Compound & Space group & Case & Theory & Energy relative to the unstrained structure [meV per atom] & Average in-plane stress (tensile positive) [GPa] \\
\hline
ZnSe & - & biaxially strained by -1.5% in the (110) plane & PBEsol & 4.109 & -1.846 \\
Fe4CoPtNi4 & Pm, monoclinic & biaxially strained by +3% in the (001) plane & EAM (force field) & 18.14 & 7.759 \\
δ′-Ti2N & - & biaxially strained by +1.5% in the (001) plane & PET-MAD-S 1.6 (machine-learned potential) & 6.742 & 5.568 \\
Ga3Al3N2P4 & Cm, monoclinic & biaxially strained by -1.6% in the (010) plane & SevenNet-0+D3(BJ) (machine-learned potential) & 3.633 & -2.025 \\